{"compound": "zinc-blende GaAs", "space_group": "F-43m", "system": "B replacing Ga, charge 0, atom: As with 1 B at 2.17 Å and 3 Ga at 2.49 Å, 2.2 Å from the defect", "method": "PBEsol ΔSCF on r²SCAN geometries", "remark": "such values missed their lab check; one k-point can split like atoms by about 0.3 eV", "As 3d binding energy shift with respect to the pristine bulk [eV]": 0.21}